Calculated properties

Crystal  Space group  Case  Theory  Remark  Result
AlB2N3  P63mc, hexagonal  ε_biax = +1% in the (0001) plane, all other strains zero  DFT (LDA)  -  calculated smallest direct gap 5.040 eV
TiMoSe2S2  P-6m2, hexagonal  -  PBE+D3(BJ)  -  energy of formation -0.95 eV/atom
Ti2PtSe2Te4  P3m1, trigonal  uniaxial ε_[11-20] = -4.5%, ε_⊥ = 0  rev-vdW-DF2  doubtful: the k-mesh, or the interpolation on it, may be too coarse  density of states within about 0.2 eV of the Fermi level 0.513 states/eV per atom
perovskite CaPdH3  Pm-3m  -  DFT-PBE  -  energy of formation -0.59 eV/atom